Calculated properties

## Ag2MgSiS4 (space group Pc)
r2SCAN meta-GGA results
V/N: 21.7 Å3/atom

## Y2Hf2N3 (space group R-3m)
r2SCAN meta-GGA results
surface energy weighted by Wulff facet area fractions: 1.239 J/m^2
dominant facet family's share of the equilibrium crystal shape (ECS) area: 46 %
elongation ratio of the Wulff shape: 1.1
sphericity of the Wulff shape: 0.86
ΔE_f (5 nm particle): -1.430 eV/atom

## Ca2Pd3Cu (10-11) (space group R-3m)
r²SCAN+rVV10 results
work function: 3.00 eV

## magnesium silicide (space group Pnma), chlorine interstitial
r2SCAN meta-GGA results
remark: with the framework broken
binding energy for single-Cl insertion: 1.05 eV